DFT results

[r2SCAN+rVV10] amorphous SiO2 with a surface OH density of 4.1 nm⁻², band of the umbrella of CH3 bonded to Si (2 modes per cell) at the reacting site after the step O-H* + SiMe3(NMe2) → O-SiMe2(NMe2)* + CH4, A_cell = 1.5 nm² (remark: such values missed their lab check in r2SCAN+rVV10; one small patch, and a learned potential made the glass; noisy force constants; the product may have lower forms): harmonic wave number of the lowest-energy mode in the band = 1276 cm^-1, harmonic wavenumber of the highest mode in the band = 1292 cm^-1
[r2SCAN+rVV10] Si(110) with adsorbed H covering the rest of the surface, band of the bend of SiH bonded to Ge and two Si (2 modes per cell) at the reacting site before the step Cl* + H* → HCl(g) (at two bonded surface atoms (Ge-Cl and Ge-H)), A_cell = 1.3 nm²: harmonic wave number of the lowest-energy mode in the band = 623 cm^-1, harmonic wavenumber of the highest mode in the band = 631 cm^-1
[r2SCAN+rVV10] β-Si3N4(0001) with surface densities of 6.0 nm⁻² for NH2 and 6.0 nm⁻² for NH, band of the symmetric N-H stretch of weakly hydrogen-bonded NH2 bonded to Si (2 modes per cell) at the reacting site after the step N-MoF5* + N2H4 → N-MoF4(NHNH2)* + HF (earlier: MoF6 binds at N-H and loses F as HF; one surface proton had also moved), A_cell = 1.5 nm² (remark: such values missed their lab check in r2SCAN+rVV10; the product may have lower forms): harmonic wave number of the lowest-energy mode in the band = 3490 cm^-1, harmonic wavenumber of the highest mode in the band = 3511 cm^-1